DFT results

Li4SeSO8 (P-1); r²SCAN+rVV10 (remark: doubtful: it includes the strain energy of another functional's geometry); mixing energy relative to Li2SO4 and Li2SeO4 in the P21/c structure: 2.676 meV atom⁻¹
Li8Se3SO16 (P1); r²SCAN+rVV10 (remark: doubtful: it includes the strain energy of another functional's geometry); mixing energy relative to Li2SO4 and Li2SeO4 in the P21/c structure: 1.649 meV atom⁻¹